Computed values

According to r²SCAN, a Zn atom (bonded to 5 O; 2.69 Å from the defect) at interstitial H (charge -1; as H on metal; nearest metals In at 1.8 Å, In at 2.0 Å, Zn at 2.5 Å, Zn at 2.7 Å and In at 2.9 Å) in a-InGaZnO (In:Ga:Zn = 5:1:3) (remark: such values missed their lab check; a learned potential made the glass; usually not the lowest form at this charge) has a ⁶⁷Zn C_Q of -14.3 MHz and an EFG asymmetry parameter η of 0.33.
At the LAK on r²SCAN geometries level, a Zn atom (bonded to 4 O; 3.49 Å from the defect) at interstitial H (charge -1; as H on metal; nearest metals Zn at 1.7 Å, Zn at 1.7 Å, Zn at 2.2 Å, Zn at 2.8 Å and Zn at 3.4 Å) in non-crystalline Ga-Zn oxide of metal composition Ga:Zn = 1:5 (remark: such values missed their lab check; a learned potential made the glass; usually not the lowest form at this charge; the sign means little, as η is near 1) shows a ⁶⁷Zn C_Q of 19.8 MHz.
At the r²SCAN level, a Zn atom (bonded to 4 O; 3.95 Å from the defect) at interstitial H (charge -1; as a hydroxyl; nearest metals Zn at 2.6 Å, Zn at 2.6 Å, Zn at 2.6 Å, Ga at 2.6 Å and Zn at 2.8 Å) in amorphous In-Ga-Zn oxide (In:Ga:Zn = 1:3:6) (remark: such values missed their lab check; a learned potential made the glass; it may ionize in a larger cell; metals trap two of the electrons, and in HSE06 such forms are almost never as stable as charge +1; includes a lasting rearrangement of the glass) shows a ⁶⁷Zn C_Q of -25.5 MHz and an EFG asymmetry parameter η of 0.50.
At the HSE06 on r²SCAN geometries level, a Zn atom (bonded to 4 O; 3.61 Å from the defect) at interstitial H (charge -1; as H on metal; nearest metals Ga at 1.6 Å, Ga at 1.9 Å, Zn at 3.1 Å, In at 3.1 Å and Ga at 3.4 Å) in a-InGaZnO (In:Ga:Zn = 2:1:2) (remark: such values missed their lab check; a learned potential made the glass; usually not the lowest form at this charge; includes a lasting rearrangement of the glass) shows a ⁶⁷Zn C_Q of 17.2 MHz.
At the LAK on r²SCAN geometries level, a Zn atom (bonded to 4 O; 3.15 Å from the defect) at an O vacancy holding one H (charge -1; as H on metal; the missing O was bonded to 1 In, 2 Ga and 1 Zn; nearest metals Ga at 1.8 Å, Ga at 2.2 Å, In at 2.5 Å, Ga at 3.0 Å and Zn at 3.2 Å) in a-InGaZnO (In:Ga:Zn = 3:2:1) (remark: such values missed their lab check; a learned potential made the glass; it may ionize in a larger cell; metals trap two of the electrons, and in HSE06 such forms are almost never as stable as charge +1; includes a lasting rearrangement of the glass) shows a ⁶⁷Zn C_Q of 36.2 MHz.
According to HSE06 on r²SCAN geometries, a Zn atom (bonded to 4 O; 3.88 Å from the defect) at interstitial H (charge -1; as H on metal; nearest metals Zn at 1.7 Å, Zn at 1.7 Å, Zn at 2.5 Å, Zn at 2.7 Å and In at 3.0 Å) in a-InGaZnO (In:Ga:Zn = 2:1:3) (remark: such values missed their lab check; a learned potential made the glass; usually not the lowest form at this charge; includes a lasting rearrangement of the glass) has a ⁶⁷Zn C_Q of 20.5 MHz.
At the LAK on r²SCAN geometries level, a Zn atom (bonded to 3 O; 3.94 Å from the defect) at an O vacancy holding one H (charge +1; as H on metal; the missing O was bonded to 1 In and 3 Zn; nearest metals Zn at 1.8 Å, In at 2.1 Å, Zn at 2.5 Å, Zn at 2.6 Å and Zn at 2.9 Å) in non-crystalline In-Zn oxide of metal composition In:Zn = 1:3 (remark: such values missed their lab check; a learned potential made the glass) shows a ⁶⁷Zn C_Q of 48.2 MHz.
According to HSE06 on r²SCAN geometries, a Zn atom (bonded to 4 O; 3.28 Å from the defect) at an O vacancy (charge +2; the missing O was bonded to 4 Zn; nearest metals Zn at 2.0 Å, Zn at 2.1 Å, Zn at 2.3 Å, Zn at 2.5 Å and Zn at 3.3 Å) in non-crystalline In-Zn oxide of metal composition In:Zn = 1:5 (remark: such values missed their lab check; a learned potential made the glass; includes a lasting rearrangement of the glass; the sign means little, as η is near 1) has a ⁶⁷Zn C_Q of 13.1 MHz.
According to HSE06 on r²SCAN geometries, a Zn atom (bonded to 5 O; to 4 O without the defect; 3.53 Å from the defect) at interstitial H (charge +1; as a hydroxyl; nearest metals Ga at 2.4 Å, Ga at 2.5 Å, Ga at 2.6 Å, In at 2.8 Å and Zn at 2.8 Å) in amorphous In-Ga-Zn oxide (In:Ga:Zn = 2:3:1) (remark: such values missed their lab check; a learned potential made the glass) has a ⁶⁷Zn C_Q of 10.8 MHz.
At the LAK on r²SCAN geometries level, a Zn atom (bonded to 5 O; 2.29 Å from the defect) at an O vacancy holding one H (charge -1; as H on metal; the missing O was bonded to 1 In and 2 Ga; nearest metals Ga at 1.7 Å, Ga at 1.8 Å, In at 2.4 Å, Zn at 2.8 Å and Zn at 3.2 Å) in a-InGaZnO4 (remark: such values missed their lab check; a learned potential made the glass; metals trap two of the electrons, and in HSE06 such forms are almost never as stable as charge +1) shows a ⁶⁷Zn C_Q of -19.1 MHz.
At the r²SCAN level, a Zn atom (bonded to 4 O; 2.40 Å from the defect) at interstitial H (charge +1; as a hydroxyl; nearest metals Zn at 2.4 Å, Zn at 2.4 Å, Zn at 2.5 Å, In at 2.7 Å and Zn at 2.8 Å) in a-InGaZnO (In:Ga:Zn = 1:1:2) (remark: such values missed their lab check; a learned potential made the glass; includes a lasting rearrangement of the glass) shows a ⁶⁷Zn C_Q of -19.6 MHz and an EFG asymmetry parameter η of 0.24.
At the r²SCAN level, a Zn atom (bonded to 4 O; to 5 O without the defect; 2.58 Å from the defect) at an O vacancy holding two H (charge +2; as one H on metal and a hydroxyl; the missing O was bonded to 2 In and 2 Zn; nearest metals Zn at 1.9 Å, In at 2.1 Å, Zn at 2.6 Å, In at 3.0 Å and In at 3.6 Å) in non-crystalline In-Zn oxide of metal composition In:Zn = 1:1 (remark: such values missed their lab check; a learned potential made the glass) shows a ⁶⁷Zn C_Q of 18.5 MHz and an EFG asymmetry parameter η of 0.67.
At the LAK on r²SCAN geometries level, a Zn atom (bonded to 4 O at 1.92 to 2.03 Å) in amorphous In-Ga-Zn oxide (In:Ga:Zn = 1:1:4) (defect-free, quenched sample 6) (remark: such values missed their lab check; a learned potential made the glass) shows a ⁶⁷Zn C_Q of 18.5 MHz.
According to HSE06 on r²SCAN geometries, a Zn atom (bonded to 4 O; 3.78 Å from the defect) at an O vacancy holding one H (charge +1; as H on metal; the missing O was bonded to 3 In; nearest metals In at 1.7 Å, In at 2.0 Å, In at 3.3 Å, Zn at 3.5 Å and In at 3.6 Å) in non-crystalline In-Zn oxide of metal composition In:Zn = 2:1 (remark: such values missed their lab check; a learned potential made the glass; includes a lasting rearrangement of the glass) has a ⁶⁷Zn C_Q of 17.2 MHz.
According to r²SCAN with semicore states, a Zn atom (bonded to 5 O at 1.94 to 2.23 Å) in a-InGaZnO (In:Ga:Zn = 1:2:1) (defect-free, quenched sample 5) (remark: such values missed their lab check; a learned potential made the glass) has a ⁶⁷Zn C_Q of -13.8 MHz.
According to HSE06 on r²SCAN geometries, a Zn atom (bonded to 3 O; to 4 O without the defect; 2.09 Å from the defect) at an O vacancy (charge +2; the missing O was bonded to 4 Zn; nearest metals Zn at 2.0 Å, Zn at 2.1 Å, Zn at 2.3 Å, Zn at 2.5 Å and Zn at 3.5 Å) in amorphous In-Zn oxide (In:Zn = 1:2) (remark: such values missed their lab check; a learned potential made the glass; includes a lasting rearrangement of the glass) has a ⁶⁷Zn C_Q of 53.7 MHz.